Calculated properties

atomic N adsorbed on bare TiN(111), ending in Ti, coverage of 1.08 nm⁻² | r²SCAN+rVV10 (remark: the slab's magnetism is unchecked; the slab's magnetism is probably much exaggerated) | shortest bond length between an N atom of the adsorbate and an Ti atom of the surface: 1.92 Å